Computed values

Sc at the Σ5 symmetric tilt grain boundary on the (310) plane with [001] tilt axis in fcc Cu, 1 solute atom per 0.81 nm² by r²SCAN (remark: not checked against measurements) → free surface segregation energy E_seg (bulk Cu substitutional reference, as-cleaved solute site, exothermic negative) -0.63 eV